DFT results

compound, symmetry, system, functional, energy relative to the unstrained cell [meV/atom], "mean in-plane stress, positive in tension [GPa]"
MgAl2SnO6, R3, +0.5% biaxial strain in the (0001) plane, rigid-ion Morse (force field), 0.686, 2.242